{"compound": "Cr2TiS4", "space_group": "C2/m", "system": "(001) surface, 10.6 Å film", "method": "GGA-PBEsol", "average nearest-neighbor distance [Å]": 2.309, "film thickness t from the outermost nuclear positions [Å]": 8.006, "min. internuclear distance [Å]": 2.163}
{"compound": "CuAu-ordered InGaSb2", "method": "PBE+D3(BJ)", "atomic volume [A^3/atom]": 32.2}
{"compound": "Sn3GeS4Se4", "space_group": "P3m1", "method": "PET-OMat-S+D3(BJ) (machine-learned potential)", "atomic volume [A^3/atom]": 23.4}
{"compound": "MgAl2S2Se2", "space_group": "R-3m", "system": "-2.4% biaxial strain in the (0001) plane, indexed on the ordered cell", "method": "DFT-LDA", "calculated largest eigenvalue gap in the neighborhood of the Fermi level [eV]": 2.098, "calculated gap between the highest occupied and lowest unoccupied levels [eV]": 2.098}
{"compound": "InGa3Al4", "space_group": "Pm", "method": "r²SCAN", "formation energy [eV per atom]": 0.14}
{"compound": "Y2TiNiO6", "space_group": "P21/c", "method": "RPBE", "remark": "doubtful: it includes the strain energy of another functional's geometry", "formation energy [eV per atom]": -2.70}
{"compound": "Hg3ZnSe2Te2 (010) surface", "space_group": "Cm", "system": "film thickness 10.9 Å", "method": "r2SCAN+rVV10", "EA [eV]": 4.44}
{"compound": "TaMo2SnS8 (tantalum molybdenum tin sulfide)", "space_group": "P-6m2", "method": "DFT-LDA", "density of states within about 0.4 eV of the Fermi energy [states/eV per atom]": 0.235}